DFT results

Within r2SCAN+rVV10, TaWMo2C4 in P-6m2, no. 187 (remark: doubtful: it includes the strain energy of another functional's geometry) is found to have a formation energy of -0.1 eV/atom.
ZnPb2WO5 in P3m1, no. 156 was studied in revTPSS (remark: doubtful: it includes the strain energy of another functional's geometry), where its formation energy equals -1.0 eV/atom.